Simulation summary

Calculations on a neutral Co-on-S antisite defect (Co_S) (4-fold site) in nonacobalt octasulfide in I4/mmm (34-atom cell) with PBE yield a DOS within ~0.4 eV of E_F of 0.534 states/eV per atom, a spin polarisation near the Fermi level of 0.55 %, a total spin moment per cell of 5.429 μB and a largest local spin magnetic moment μ_spin of 2.036 μB.
Calculations on a neutral Ta vacancy (site 2 of 2) in Hf2Ta3C5 in C2/m (30-atom cell) with optB86b-vdW yield a DOS within ~0.4 eV of E_F of 0.219 states/eV per atom.
With r2SCAN, we obtain for a Si-on-In substitution (Si_In) (site 3 of 3) in In5P3Bi2 in I-4m2 (10% Si) a DOS within ~0.4 eV of E_F of 0.110 states/eV per atom.
Calculations on YRu3B2 in P6/mmm with r2SCAN yield a DOS within ~0.4 eV of E_F of 0.652 states/eV per atom.
Calculations on a (11-20)-oriented surface of NiAs-type chromium antimonide (4.0 Å film) with revPBE yield a DOS within ~0.4 eV of E_F of 0.470 states/eV per atom, a spin polarisation near the Fermi level of 65.37 % and a largest local spin magnetic moment μ_spin of 3.545 μB.
With PBE+D3(BJ), we obtain for a Sb-on-Se substitution (Sb_Se) (site 2 of 3) in TiSSe in P3m1 (16.7% Sb) a DOS within ~0.4 eV of E_F of 0.334 states/eV per atom.
With PBEsol, we obtain for a neutral B interstitial (B_i) in Hf2Ta3NbN6 in P-6m2 (48-atom cell) a DOS within ~0.4 eV of E_F of 0.279 states/eV per atom.
With rev-vdW-DF2, we obtain for NbWMoSi6 in Fmm2 (remark: doubtful: the average over energy may be far from the value at the Fermi level itself, and can even change the other way) a DOS within ~0.4 eV of E_F of 0.254 states/eV per atom.
With r2SCAN+rVV10, we obtain for indium triphosphide in R-3m (remark: doubtful) a DOS within ~0.4 eV of E_F of 0.103 states/eV per atom.
Calculations on a N-on-C substitution (N_C) (next to 6 Zr) in ordered Hf0.6Zr0.4C in R-3m (20% N) with LDA yield a DOS within ~0.4 eV of E_F of 0.168 states/eV per atom.
Calculations on NbCr2 in P6_3/mmc with WC yield a DOS within ~0.4 eV of E_F of 1.070 states/eV per atom.
Calculations on a neutral Se-on-Te antisite defect (Se_Te) in Hf2SSe2Te in P3m1 (24-atom cell) with revPBE+SOC yield a DOS within ~0.4 eV of E_F of 0.164 states/eV per atom.